Simulation summary

When orthorhombic AlIn4N2Sb3 (Imm2, No. 44) is calculated with LAK (remark: doubtful: it includes the strain energy of another functional's geometry), the E_form is 0.0 eV atom⁻¹. When tetragonal Li3AgSc8Ni4 intermetallic (I4/mmm, No. 139) is calculated with PET-OMat-S (machine-learned potential), the E_form is -0.3 eV atom⁻¹. When rhombohedral Ga4CdP4Se (R3m, No. 160) is calculated with r2SCAN meta-GGA, the E_form is -0.5 eV atom⁻¹. We ran HSE06 hybrid DFT on tetragonal Be2Hg2S3Te (P4mm, No. 99) (remark: doubtful: it includes the strain energy of another functional's geometry) and found that its E_form is -0.2 eV atom⁻¹. We ran HSE06 hybrid DFT on orthorhombic SnCu2Se2Te (Imm2, No. 44) (remark: doubtful: it includes the strain energy of another functional's geometry) and found that its E_form is -0.3 eV atom⁻¹. We ran PBEsol+D3(BJ) on tetragonal cadmium mercury selenide CdHgSe2 (P-4m2, No. 115) and found that its E_form is -0.3 eV atom⁻¹. We ran SCAN on trigonal Zn5SnSe2Te4 (P3m1, No. 156) (remark: doubtful: it includes the strain energy of another functional's geometry) and found that its E_form is -0.4 eV atom⁻¹. We ran DFT (PBEsol) on orthorhombic HgCu2GeSe2Te2 (Amm2, No. 38) and found that its E_form is -0.1 eV atom⁻¹. We ran rVV10 on monoclinic vanadium tin platinum selenide VSnPtSe6 (Cm, No. 8) (ferromagnetically ordered) and found that its E_form is -0.4 eV atom⁻¹. We ran DFT-LDA on orthorhombic Ca3SiO (Imma, No. 74) and found that its E_form is -1.8 eV atom⁻¹. We ran SCAN on monoclinic tungsten niobium carbide W2Nb2C3 (C2/m, No. 12) (remark: doubtful: it includes the strain energy of another functional's geometry) and found that its E_form is -0.2 eV atom⁻¹. When Rh3P2 (P-4m2) is calculated with r2SCAN+rVV10, the E_form is -0.8 eV atom⁻¹. When cubic Sc2RuAu intermetallic (Pm-3m, No. 221) is calculated with PET-OMAD-S (machine-learned potential), the E_form is -0.7 eV atom⁻¹. We ran DFT (PBEsol) on monoclinic titanium tin platinum sulfide TiSnPt2S8 (C2/m, No. 12) and found that its E_form is -0.6 eV atom⁻¹. When rhombohedral cesium sodium arsenide CsNa2As (R3m, No. 160) is calculated with PBEsol+D3, the E_form is -0.3 eV atom⁻¹. When monoclinic C7H4BrNS (P21, No. 4) is calculated with rVV10, the E_form is 0.0 eV atom⁻¹. When triclinic C6H5IN2 (P-1, No. 2) is calculated with r2SCAN+D3(BJ), the E_form is 0.0 eV atom⁻¹. We ran r2SCAN+rVV10 on rhombohedral SnCuSi2O6 (R-3, No. 148) and found that its E_form is -2.1 eV atom⁻¹. When LuHgPb (P63/mmc) is calculated with HSE06 hybrid DFT, the E_form is -0.3 eV atom⁻¹. We ran MACE-MPA-0 (machine-learned potential) on tetragonal V7Pd9 intermetallic (I4/mmm, No. 139) and found that its E_form is -0.2 eV atom⁻¹. We ran DFT-LDA on monoclinic Ni2Ag2Cu3Al3 intermetallic (Cm, No. 8) (remark: doubtful: it includes the strain energy of another functional's geometry) and found that its E_form is -0.1 eV atom⁻¹. We ran LAK on monoclinic Fe7Si2O12 (C2/c, No. 15) (remark: doubtful: it includes the strain energy of another functional's geometry) and found that its E_form is -2.0 eV atom⁻¹. We ran TPSS on Ge3C4 (C2/m) (remark: doubtful: it includes the strain energy of another functional's geometry) and found that its E_form is 0.5 eV atom⁻¹. We ran DFT (PBEsol) on hexagonal lithium bismuth oxide LiBiO2 (P63/mmc, No. 194) and found that its E_form is -1.4 eV atom⁻¹. We ran HSE06 hybrid DFT on La6GaPb2 (Amm2) and found that its E_form is -0.6 eV atom⁻¹. We ran SevenNet-l3i5 (machine-learned potential) on CuAlF5 (Immm) and found that its E_form is -2.7 eV atom⁻¹. When orthorhombic Hf3NbRu3Co intermetallic (Amm2, No. 38) is calculated with r2SCAN meta-GGA, the E_form is -0.6 eV atom⁻¹. When Ca3Cd2As4 (C2/m) is calculated with HSE06 hybrid DFT, the E_form is -0.9 eV atom⁻¹. When orthorhombic InGe2Te3 (Immm, No. 71) is calculated with r2SCAN+SOC (remark: doubtful: it includes the strain energy of another functional's geometry), the E_form is -0.1 eV atom⁻¹. We ran DFT (PBEsol) on tetragonal CoNiIn6 intermetallic (P4/mmm, No. 123) and found that its E_form is 0.0 eV atom⁻¹. We ran revTPSS on trigonal HgCd5S5Te (P3m1, No. 156) (remark: doubtful: it includes the strain energy of another functional's geometry) and found that its E_form is -0.4 eV atom⁻¹. When Cr2N (P42/mnm) is calculated with rSCAN (remark: doubtful: it includes the strain energy of another functional's geometry), the E_form is -0.2 eV atom⁻¹. Experiment gives Cr2N (hexagonal, P-31m) a formation enthalpy of -125.5 kJ/mol (298 K).